Simulation summary

| formula | symmetry | functional | remark | result |
|---|---|---|---|---|
| Sc3CrMn8 | #1 | r2SCAN | metallic, and in good metals electrons carry most of the heat | bulk over shear modulus 1.17; longitudinal sound speed 5.06 km/s; transverse sound speed 3.20 km/s; mean sound speed 3.52 km/s; Debye temperature 410 K; minimum lattice thermal conductivity 0.97 W/(m K) |
| HfZr2Rh5 | #55 | r2SCAN | - | electrons per atom (filled shells, Hf 5d) 2.8; band centre from the Fermi level (filled shells, Hf 5d) -3.13 eV; electrons per atom (filled shells, Zr 4d) 2.9; band centre from the Fermi level (filled shells, Zr 4d) -3.02 eV; electrons per atom (filled shells, Rh 4d) 8.3; band centre from the Fermi level (filled shells, Rh 4d) -2.75 eV |